Computed values

When the gadolinium tungsten oxide Gd$_2$WO$_6$ (P2$_1$2$_1$2$_1$, orthorhombic) is calculated with DFT (r2SCAN), the D$_{calc}$ is 8.15 g/cm3, the decomposition energy ΔE$_d$ (compound minus competing phases) is 8 meV/atom and the cohesive energy of the solid is 6.91 eV atom⁻¹.
We ran r2SCAN+rVV10 on InSiSe3 (P-31m) and found that its calculated smallest direct bandgap minus fundamental bandgap of an isolated layer is 0.16 eV, its IP of the freestanding monolayer is 6.22 eV, its work function difference ΔΦ between the two faces of a free-standing layer is 0.00 eV, its calculated band gap shift of the free-standing single layer relative to the bulk is 0.69 eV and its areal magnetization of an isolated monolayer is 0 μB per nm².
When K3Ga2V3O12 (C2/c) is calculated with r2SCAN+U, the net magnetization is 0.00 μ_B/atom.
We ran PBEsol+DMFT at 600 K with no U on the anions on Bi$_2$NiMnO$_6$ (bismuth nickel manganese oxide) (P2$_1$/c, monoclinic) (double counting: following, bands: pbesol, kelvin: 600, wavelength: 633) and found that its energy gap of the paramagnetic state in the DFT+DMFT calculation of optical properties is 1.7 eV, its reflectivity at 633 nm (DMFT) is 29 %, its α(633 nm) from DMFT is 2.6 per μm, its DMFT absorption onset (α = 5 μm⁻¹) in the insulating state is 2.1 eV and its α$_{sol}$ (200 nm insulator film, DMFT) is 36 %.
When LaMg3Sb3 (P63/mmc) is calculated with HSEsol, the net magnetization is 0.00 μ_B/atom.
We ran r2SCAN+rVV10 on TlLaW2O8 (C2/c) and found that its orientation-averaged dn/dp is 9.25 10⁻³ per GPa, its max. stress optical coefficient (SOC) is 7.92 per TPa, its maximum acousto-optical figure of merit n⁶p²/(ρv³) for longitudinal sound waves is 18.60 10⁻¹⁵ s³/kg and its max. Brillouin FOM (n⁷p²/ρv) is 436 10⁻⁹ m² s/kg.
We ran Boltzmann equation in PET-MAD, on a structure that the potential relaxed and DFT didn't on AlAsO$_3$ (aluminum arsenite) (R-3, rhombohedral) (temperature: 300) and found that its average phonon thermal conductivity at 300 K from Boltzmann transport with an ML potential is 25.43 W/m·K, its Tr(κ$_L$)/3 of the isotope-pure crystal at 300 K from the phonon Boltzmann equation with an ML interatomic potential is 25.44 W/m·K, its average fractional linewidth Γ/ω at T = 300 K from the phonon BTE with an ML potential is 0.94 %, its wave-like tunneling fraction of κ$_L$ at 300 K from the Boltzmann transport equation with a machine learning potential is 1.25 %, its τ$_{4ph}$⁻¹/τ$_{tot}$⁻¹ for heat-carrying phonons at T = 300 K (machine-learned potential, Boltzmann equation) is 1.8 % and its phonon mean free path at 50% cumulative lattice thermal conductivity at 300 K (BTE, machine-learning potential) is 102.0 nm.
We ran DFT (r2SCAN) on YSc2Zr (R-3m) and found that its V/N is 26.4 Å³ per atom.
When InGeF6 (R-3) is calculated with r2SCAN+rVV10, the D$_{calc}$ is 4.67 g/cm3, the decomposition energy ΔE$_d$ (compound minus competing phases) is 132 meV/atom, the cohesive energy of the solid is 4.04 eV atom⁻¹ and the electronic density of states at the Fermi level N(E$_F$) is 0.10 per eV per atom.
When CdInAlTe4 (I-4) is calculated with r2SCAN+rVV10, the ΔH$_f$ is -0.52 eV atom⁻¹.
We ran r2SCANh on pyrochlore Ta$_2$Hg$_2$O$_7$ and found that its V/N is 13.0 Å³ per atom.
We ran DFT (r2SCAN) on Ir$_2$Pt$_8$Te$_3$Se$_{17}$ (Pm, monoclinic) and found that its decomposition energy ΔE$_d$ (compound minus competing phases) is 28 meV/atom.
When intermetallic CsSnBi (Imm2, orthorhombic) is calculated with Boltzmann equation in r2SCAN, the fraction of the phonon thermal conductivity carried by interband tunneling at 300 K (r2SCAN BTE) is 12.00 %, the lattice thermal conductivity anisotropy ratio κ$_{max}$/κ$_{min}$ at 300 K (BTE, r2SCAN) is 1.04, the lattice contribution to the thermal conductivity along the least conducting axis at 300 K, calculated by solving the BTE with the r²SCAN functional is 0.24 W/m·K, the mean phonon Γ/ω at 300 K (r2SCAN BTE) is 5.40 % and the κ$_l$,avg at T = 300 K (r²SCAN) is 0.25 W/m·K.
We ran Boltzmann equation in r2SCAN on the bismuth tantalum sulfide BiTa$_3$S$_6$ (P6$_3$22, hexagonal) (temperature: 300) and found that its mean relative phonon linewidth at 300 K (r2SCAN) is 0.6 % and its fraction of the phonon thermal conductivity carried by interband tunneling at 300 K (r2SCAN BTE) is 1.99 %.
When intermetallic CoNi$_2$Pt$_2$ (C2/m, monoclinic) is calculated with r2SCAN+rVV10, the D$_{calc}$ is 14.95 g/cm3, the decomposition energy ΔE$_d$ (compound minus competing phases) is 38 meV/atom, the cohesive energy of the solid is 5.50 eV atom⁻¹ and the electronic density of states at the Fermi level N(E$_F$) is 1.01 per eV per atom.
When a (0001) slab of cesium gold bromide Cs$_2$Au$_3$Br (P-3m1, trigonal) is calculated with r2SCAN+rVV10, the work function φ is 4.05 eV.
We ran r2SCAN+rVV10 on the (10-10) surface of Si2O3(CN2) (R32) and found that its surface energy is 1.43 J/m^2.
When a (10-11) slab of Sr$_2$SnO$_4$ (strontium orthostannate) (P-62m, hexagonal) is calculated with DFT (r2SCAN) (remark: may be polar), the surface energy is 1.15 J/m^2.
When Pb$_2$Sb$_2$O$_7$ (lead antimonate) (P3$_1$21, trigonal) is calculated with DFT (r2SCAN), the ΔH$_f$ is -1.50 eV atom⁻¹.
When Y$_2$Zr$_2$O$_7$ (yttrium zirconate) (P-1, triclinic) is calculated with DFT (r2SCAN), the calculated bandgap energy is 4.23 eV.
When Cs2S2O5 (P21/m) is calculated with r2SCAN+rVV10, the highest Γ-point phonon frequency without LO–TO splitting is 1170 cm^-1, the frequency of the most intense Raman mode in the 120–400 cm⁻¹ range is 226 cm^-1, the dS/dΩ of the strongest Raman line within 120–400 cm⁻¹ is 171.5 10⁻⁹ per cm and steradian, the integrated intensity of the strongest Raman peak between 120 and 400 cm⁻¹ relative to the whole spectrum is 28 % and the differential Raman cross-section per unit volume summed over all non-LO lines between 120 and 400 cm⁻¹ is 295.9 10⁻⁹ per cm and steradian.
When the lithium tantalum sulfide Li$_2$Ta$_3$S$_6$ (P6$_3$/mcm, hexagonal) is calculated with isotropic Eliashberg theory in r2SCAN, the r2SCAN-based critical temperature within the isotropic Migdal–Eliashberg formalism is 0.5 K.
We ran r2SCAN, for the best-conducting or the mean polarisation on Cu$_2$AgLaCa$_2$O$_6$ (P4/mmm, tetragonal) and found that its ħω at interband Im ε = 1 (best-conducting or mean polarization) is 0.47 eV and its lowest plasmon energy for the most conductive or the average polarisation is 2.00 eV.
When the barium zinc oxide Ba$_3$Zn$_7$O$_{10}$ (Cmc2$_1$, orthorhombic) is calculated with DD-RSH-CAM with spin-orbit coupling, the calculated bandgap energy is 4.82 eV.
When intermetallic Ta$_2$CuZn$_3$ (P6$_3$/mmc, hexagonal) is calculated with DFT (r2SCAN), the D$_{calc}$ is 12.05 g/cm3, the decomposition energy ΔE$_d$ (compound minus competing phases) is 41 meV/atom, the cohesive energy of the solid is 4.11 eV atom⁻¹ and the electronic density of states at the Fermi level N(E$_F$) is 0.82 per eV per atom.
We ran r2SCAN+U on the beryllium iron oxide Be$_3$FeO$_4$ (P-43m, cubic) and found that its lowest optic-mode frequency ω$_{opt}$,min is 172 cm^-1.
We ran DFT (r2SCAN) on MoVCaSrO$_6$ (P2$_1$, monoclinic) and found that its max. atomic moment is 1.01 μB, its J$_s$ is 0.03 T and its magnitude of the spin polarisation of the Fermi-level density of states is 24 %.
We ran DFT (r2SCAN) on TiSc$_2$B$_4$N (R3m, rhombohedral) and found that its D$_{calc}$ is 4.14 g/cm3, its decomposition energy ΔE$_d$ (compound minus competing phases) is 81 meV/atom, its cohesive energy of the solid is 6.51 eV atom⁻¹ and its electronic density of states at the Fermi level N(E$_F$) is 0.21 per eV per atom.
We ran DFT (r2SCAN) on a (110) slab of intermetallic LuHfPt$_2$Sn$_2$ (I-42d, tetragonal) and found that its work function φ is 4.15 eV.
When Ga$_2$BaNa$_2$O$_2$N$_2$ (P4$_2$/m, tetragonal) is calculated with DFT (r2SCAN), the ΔH$_f$ is -1.32 eV atom⁻¹.
We ran DFT (r2SCAN) on a (11-26) slab of BeGeF$_6$ (R-3, rhombohedral) and found that its surface energy is 0.34 J/m^2.
We ran DFT (r2SCAN) on the rubidium cadmium zinc selenide Rb$_2$CdZn$_2$Se$_4$ (Ibam, orthorhombic) and found that its net magnetization is 0.00 μ_B/atom.